{"compound": "bare Si(100), with buckled dimers (p(2×2)) versus amorphous Si2N2O with 1.7 NH2, 3.4 OH and 3.4 NH per nm²", "system": "initial uptake of Ge2H6 with no inhibitor, precursor at 10 Pa", "method": "transition-state theory on optB88-vdW//r2SCAN+rVV10 (no better than guessing on published processes)", "remark": "r2SCAN+rVV10 missed its lab check on sticking probabilities; first steps on ideal surfaces, not a film's selectivity; one patch of a glass that a learned potential made; the limits are for a further step that takes 1 s or no time; the slab has a lower form; this approach missed its lab check on selectivity; uptake on Si2N2O is rough", "lower bound for the base-10 logarithm of the ratio of uptake rates on clean, unterminated Si versus Si2N2O at 600 °C": 8.6, "upper bound on log10 of the ratio of the uptake rate on bare Si to that on Si2N2O at 600 °C": 10.5}